Computed values

Within HSE, H<sub>2</sub>NiO<sub>2</sub> (space group P3m1) (remark: not the ground state; doubtful: it includes the strain energy of another functional's geometry) is found to have an energy relative to the P-3m1 structure of 255.7 meV/atom.
Within DFT-LDA, gamma-copper monoiodide is found to have an energy relative to the P-3m1 structure of 43.11 meV/atom.
Within PET-OMAD-S (machine-learned potential), rock-salt bismuth monoselenide (remark: doubtful: it includes the strain energy of another functional's geometry) is found to have an energy relative to the P-3m1 structure of 124.5 meV/atom.
AgLi<sub>2</sub>F<sub>3</sub> (space group P6<sub>3</sub>/mcm) was studied in r²SCAN (remark: doubtful: it includes the strain energy of another functional's geometry), where its energy relative to the P-3m1 structure equals 66.50 meV/atom.
Within PET-MAD-S 1.6 (machine-learned potential), Cd<sub>2</sub>SeTe (space group P3m1) is found to have an energy relative to the P-3m1 structure of -132.1 meV/atom.
Within GGA-PBE, SiSn (space group F-43m) is found to have an energy relative to the P-3m1 structure of -91.97 meV/atom.
MnZnTe2 (space group P-4m2) was studied in GGA-PBE (remark: not the ground state; doubtful: it includes the strain energy of another functional's geometry), where its energy relative to the P-3m1 structure equals -169.7 meV/atom.
Within AM05, NbTaC<sub>2</sub> (space group P3m1) (remark: doubtful: it includes the strain energy of another functional's geometry) is found to have an energy relative to the P-3m1 structure of -2.02 meV/atom.
SbTe (space group Fm-3m) (starting from the R-3m structure) was studied in AM05 (remark: doubtful: it includes the strain energy of another functional's geometry), where its energy relative to the P-3m1 structure equals 109.8 meV/atom.
lanthanum sesquioxide (La<sub>2</sub>O<sub>3</sub>) (space group P6/mmm) (starting from the P-62m structure) was studied in GGA-PBE (remark: doubtful: it includes the strain energy of another functional's geometry), where its energy relative to the P-3m1 structure equals 207.6 meV/atom.
TaTi (space group Pm-3m) was studied in SCAN (remark: doubtful: it includes the strain energy of another functional's geometry), where its energy relative to the P-3m1 structure equals -40.86 meV/atom.
SnSi<sub>2</sub> (space group P6/mmm) was studied in PET-OMAD-S (machine-learned potential) (remark: doubtful: it relaxed to a cell whose proportions differ from the given one's by over 8%), where its energy relative to the P-3m1 structure equals 156.5 meV/atom.
bismuth monotelluride (BiTe) (space group P6<sub>3</sub>/mmc) (initially wurtzite) was studied in PET-OMat-S (machine-learned potential) (remark: doubtful: it includes the strain energy of another functional's geometry), where its energy relative to the P-3m1 structure equals 263.5 meV/atom.